{"formula": "(110)-oriented silicon in which every top surface atom carries one F atom", "case": "etch step (*Si)(*SiF)2SiF + F2(g) → (*SiF)2SiF2 + *SiF (F2 breaking the Si-Si back bond), 1.25 nm² cell", "xc": "r2SCAN+rVV10", "remark": "its k-points omit Γ, so the gap may be too wide", "highest occupied level of the slab relative to the vacuum level before reaction [eV]": -7.01, "energy of the lowest unoccupied state of the initial slab, referenced to vacuum [eV]": -5.02, "slab HOMO energy vs. vacuum after reaction, with any gas-phase product removed [eV]": -7.10, "lowest unoccupied orbital energy ε_LUMO of the slab relative to E_vac (post-step, any volatile product removed) [eV]": -5.08}
{"formula": "a-Si2N2O with coverages of 1.7 nm⁻² for NH2, 3.4 nm⁻² for OH and 3.4 nm⁻² for NH", "case": "etch step (*NH)2(*O)SiF + HF(g) → (*NH)2SiF2 + *OH (HF breaking the Si-O back bond, with a neighbouring group of the surface as the proton's relay), at the Si that starts bonded to F at 1.59, O at 1.64, N at 1.69 and N at 1.71 Å, whose 1.64 Å bond breaks, 1.18 nm² cell", "xc": "r2SCAN+rVV10", "remark": "one patch of a glass that a learned potential made; one site of one small amorphous model; the surface is metastable, as it has a lower form", "highest occupied level of the slab relative to the vacuum level before reaction [eV]": -5.53, "energy of the lowest unoccupied state of the initial slab, referenced to vacuum [eV]": -1.09}
{"formula": "β-Si3N4(0001) terminated with 6.0 NH2 and 6.0 NH groups per nm²", "case": "reaction N-H* + B(OiPr)3 → N-B(OiPr)2* + iPrOH (first ligand exchange), 1.50 nm² cell", "xc": "r2SCAN+rVV10", "highest occupied level of the slab relative to the vacuum level before the reaction [eV]": -4.24, "E_LUMO of the slab vs. vacuum (before the step) [eV]": -0.54, "transition-state shift in the cell's outward dipole with respect to the surface before the reaction step [e Å]": -0.14}
{"formula": "OH-terminated α-cristobalite SiO2(101) with 4.9 OH nm⁻² as single silanols", "case": "reaction O-Ta(NMe2)3(OH)* + H2O → O-Ta(NMe2)2(OH)2* + HNMe2 (co-reactant's ligand exchange; following O-H* + Ta(NMe2)5 → O-Ta(NMe2)4* + HNMe2 and then O-Ta(NMe2)4* + H2O → O-Ta(NMe2)3(OH)* + HNMe2; the grafted Ta is bonded to one O of the surface), 1.63 nm² cell", "xc": "r2SCAN+rVV10", "slab HOMO energy vs. vacuum after reaction (any gas-phase product removed) [eV]": -5.55, "lowest unoccupied orbital energy of the slab on the vacuum scale after the step, once any gaseous product has left [eV]": -2.05, "μ_after − μ_before for the surface in this step (per cell, outward component, without any gaseous product) [e Å]": -0.31}
{"formula": "H-terminated Si(001)-(2×1)", "case": "reaction GeCl4(g) + H* → GeCl3* + HCl(g) (exchange with a surface group; the two bonds swap partners) at a surface Ge atom next to Ge, 2.36 nm² cell", "xc": "r2SCAN+rVV10", "remark": "its k-points omit Γ, so the gap may be too wide", "highest occupied level of the slab relative to the vacuum level before the reaction [eV]": -5.38, "E_LUMO of the slab vs. vacuum (before the step) [eV]": -3.39, "slab HOMO energy vs. vacuum after reaction (any gas-phase product removed) [eV]": -5.71, "lowest unoccupied orbital energy of the slab on the vacuum scale after the step, once any gaseous product has left [eV]": -3.72}
{"formula": "hydroxylated α-Al2O3(0001) (15.3 bridging OH nm⁻²)", "case": "reaction O-H* + Al2Me6 → O-Al2Me5* + CH4 (first ligand exchange), 1.37 nm² cell", "xc": "r2SCAN+rVV10", "highest occupied level of the slab relative to the vacuum level before the reaction [eV]": -5.57, "E_LUMO of the slab vs. vacuum (before the step) [eV]": -0.60, "slab HOMO energy vs. vacuum after reaction (any gas-phase product removed) [eV]": -6.26, "lowest unoccupied orbital energy of the slab on the vacuum scale after the step, once any gaseous product has left [eV]": -1.27}
{"formula": "(110)-oriented germanium in which every top surface atom carries one H atom", "case": "etch step (*Ge)(*GeH)2GeF + HCl(g) → (*GeH)2GeClF + *GeH (HCl breaking the Ge-Ge back bond), 1.36 nm² cell", "xc": "r2SCAN+rVV10", "remark": "its k-points omit Γ, so the gap may be too wide", "highest occupied level of the slab relative to the vacuum level before reaction [eV]": -5.18, "energy of the lowest unoccupied state of the initial slab, referenced to vacuum [eV]": -3.05}